Calculated properties

Cd2ZnS3 (F222)
functional: GGA-PBEsol
calculated band gap: 1.2 eV